When the (110) surface of Rh3PtAl4 (space group P4/mmm) (6.2 Å film) is calculated with PET-MAD-S 1.6 (machine-learned potential), the surface energy is 1.76 J/m².
We ran HSE06 on the Al3Ga2Sb5 (100) surface (space group I-4m2) (8.7 Å thick film) and found that its surface energy is 0.59 J/m².